Computed values

Pt3Al [P4/mbm], Zn substituting for Pt (site 2 of 3), 1 in 24; HSE06; substitution energy E<sub>sub</sub>: -0.59 eV
Ir<sub>2</sub>Co<sub>5</sub> [C2/m, #12], (001) slab, 11.2 Å film; PBEsol (remark: doubtful: two programs disagree under PBEsol); net magnetization: 1.01 Bohr magnetons per atom
RuPt<sub>4</sub>Pd [P4/mmm, #123]; r²SCAN; density of states N(E) averaged over approximately E<sub>F</sub> ± 0.4 eV: 1.254 states/eV per atom
ZrS (zirconium monosulfide) [P4/nmm, #129], point defect Br<sub>S</sub>, 1 in 16; HISS; density of states N(E) averaged over approximately E<sub>F</sub> ± 0.4 eV: 0.419 states/eV per atom
K<sub>2</sub>NaFeO<sub>3</sub> [Cmme, #67], point defect As<sub>O</sub> (next to 1 Fe), 1 in 12; HSE06; lattice parameter along the a axis: 6.246 Å; unit-cell edge length b: 11.21 Å; cell parameter along the c axis: 6.995 Å; mean distance between the dopant and the closest atom: 2.381 Å; relative change in mean atomic volume: 6.879 %
Pd<sub>3</sub>Zn<sub>2</sub>Al<sub>2</sub> [R-3m, #166], (0001) slab, 20.4 Å film; optB86b-vdW (remark: doubtful: it includes the strain energy of another functional's geometry); E<sub>surf</sub>: 1.34 J m⁻²
Ti<sub>4</sub>MoRu<sub>3</sub> [P4/mmm, #123], point defect V<sub>Mo</sub><sup>0</sup>, 32-atom cell, from the pure elements; r2SCAN+rVV10; energy of formation: 2.00 eV
Mo2S2TeSe [Imm2]; LDA; density of states N(E) averaged over approximately E<sub>F</sub> ± 0.4 eV: 0.592 states/eV per atom
Sr<sub>2</sub>Cu<sub>3</sub>Al<sub>6</sub>, film with its surfaces parallel to the (10-10) planes, about 13 Å thick (on the ordered crystal's own axes), with Ni for the outermost Cu; MGGAC; vacuum work function: 2.94 eV
BaSrMn<sub>2</sub>F<sub>12</sub> [R-3m, #166]; HSE06 (remark: doubtful); m<sub>h</sub>* (harmonic average over directions): 3.148 m0
In5AlAs6 [Pm], Sn substituting for In (site 5 of 5), 1 in 10; PBEsol (remark: doubtful); substitution energy E<sub>sub</sub>: 0.68 eV
Ca<sub>2</sub>PbBr<sub>6</sub> [P-31m, #162], (10-10) slab, 12.6 Å film; HSE06; theoretical band gap: 4.64 eV